We ran LAK on r²SCAN geometries on an O atom (bonded to 2 Ga and 2 Zn; to 2 Ga and 1 Zn without the defect; 3.29 Å from the defect) at an O vacancy (charge +2; the missing O was bonded to 1 Ga and 2 Zn; nearest metals Ga at 2.2 Å, Zn at 2.4 Å, Zn at 2.6 Å, Ga at 3.2 Å and Ga at 3.5 Å) in amorphous mixed oxide of indium, gallium and zinc in the atomic proportions 1:4:1 (remark: such values missed their lab check; a learned potential made the glass; includes a lasting rearrangement of the glass; the sign means little, as η is near 1) and found that its oxygen-17 quadrupolar coupling C_Q is -3.60 MHz.

We ran r2SCAN on an O atom (bonded to 2 In, 1 Ga and 1 Zn at 1.85 to 2.28 Å) in amorphous mixed oxide of indium, gallium and zinc in the atomic proportions 5:1:6 (non-defective cell, melt-quench realization 7) (remark: such values missed their lab check; a learned potential made the glass) and found that its oxygen-17 quadrupolar coupling C_Q is -1.91 MHz and its η (EFG) is 0.52.